* α-quartz SiO2(0001) with 9.7 geminal silanols per nm², after adding 2.8 HF per nm², one impact of a neutral 25 eV Ar atom, incident along the normal, aimed at a point 0.1 Å from the highest Si atom, on a line that passes 1.57 Å from H 1.6 Å above the top and 1.78 Å from O 1.6 Å above the top, slab at 0 K: r2SCAN molecular dynamics (remark: not checked against measurements; one trajectory, not a mean) exit angle of the H2O (loose before the impact) ejected from the front (from the normal, the lower of its 2 distinct values) 35 degrees, exit angle of the H2O (loose before the impact) ejected from the front (from the normal, the higher of its 2 distinct values) 44 degrees, exit angle of the reflected Ar (from the normal) 7 degrees, scattering angle of the reflected Ar (from its incident direction) 173 degrees
* clean TiN(100) surface, C atom (in C4H10N; bonded to 2 H, N and C; one of 2 alike) of the adsorbed product of the step SiH2(NEt2)2 → SiH2(NEt2)* + NEt2*, coverage = 0.86/nm2: r2SCAN on r2SCAN+rVV10 geometries (remark: the program warned about the relaxation's electronic state; the product may have lower forms) Bader charge of C (ground state) 0.50 e, range of the initial-state C 1s shifts over the like atoms (highest less lowest) 0.06 eV
* W (Im-3m), ordered La-for-W substitution (1 per 16 W sites), neutral W15La supercell, space group Pm-3m, uniaxial tension along [100], transverse stresses relaxed: r2SCAN strain energy (at 1% tensile strain) 2.0 meV/atom, strain energy (at 2.5% tensile strain) 11.8 meV/atom, strain energy (at 5% tensile strain) 43.9 meV/atom, strain energy (at 7.5% tensile strain) 91.2 meV/atom, strain energy (at 10% tensile strain) 149.1 meV/atom, strain energy (at 12.5% tensile strain) 210.1 meV/atom
* gaseous InH2(NEt2), name: (diethylamido)dihydridoindium: binary-encounter-Bethe (BEB) theory on G0W0 levels//ωB97X-D3(BJ) (remark: not checked against measurements) electron-impact ionization rate coefficient (Maxwellian electrons, kT = 2 eV) 6.7e-16 m³/s, electron-impact ionization rate coefficient (Maxwellian electrons, kT = 3 eV) 4.7e-15 m³/s, electron-impact ionization rate coefficient (Maxwellian electrons, kT = 5 eV) 2.8e-14 m³/s, electron-impact ionization rate coefficient (Maxwellian electrons, kT = 10 eV) 1.4e-13 m³/s
* cubic Y2O3 (Ia-3), F on O's site next to Si on Y's site, charge 0, C1 symmetry: PBEsol at r2SCAN's lattice mean distance from Si to 3 O neighbours (for the defect's Si) 1.718 Å, mean distance from F to 2 Y neighbours (for the defect's F) 2.264 Å
* AlN, nearest-neighbor Zr_{Al}–C_{N} pair, charge -1, spin 1/2, about Cs symmetry, nucleus: N with 3 Al at 1.84 to 1.88 Å and 1 Zr at 2.09 Å, 2.09 Å from the atom with the most spin, mean of 2 alike: HSE06 (remark: rough, as it's sensitive to the k-mesh) isotropic ¹⁴N hyperfine coupling a 1.57 MHz, axial ¹⁴N hyperfine coupling b (A∥ = a + 2b) 1.30 MHz
* reaction Al(acac)Cl2* → Al(acac)Cl* + Cl* on Al/Cu-terminated θ-CuAl2(101), acac: acetylacetonate: RPBE//rev-vdW-DF2 (remark: no saddle, as the path falls straight to the products; the reactant is unbound in this method, so this means little) energy of the proposed path's top above the adsorbed reactant 0.02 eV
* amorphous oxide of In and Ga in the atomic ratio 2:1, O atom (bonded to 3 In; 3.79 Å from the defect) at interstitial H (charge -1; as H on metal; nearest metals Ga at 1.7 Å, In at 1.9 Å, In at 2.9 Å, In at 3.2 Å and Ga at 3.6 Å): r2SCAN (remark: such values missed their lab check; a learned potential made the glass; usually not the lowest form at this charge) quadrupole coupling C_Q of ¹⁷O 5.75 MHz, field-gradient asymmetry η 0.05